DFT results

Crystal	Space group	Case	Theory	Remark	Result
4H-carborundum	-	Sc at the Si position complexed with P at the Si position, 4H polytype, charge 0, C1 symmetry, local vibrational mode: the only one, mostly of atoms other than the defect's P, in a phonon gap	r²SCAN	its lab check passed, but had no case like this	harm. freq. 689 cm-1; ω_harm (one ¹²C → ¹³C, 1.74 Å from defect P) 673 cm-1
orthorhombic tritantalum pentanitride	Cmcm, No. 63	Ba at the Ta position, 4c site, 6-fold coordinated by nitrogen, average site–N distance 2.08 Å	HSE06	a further charge may be stable	most positive stable charge state 1 e; minimum stable charge q_min -3 e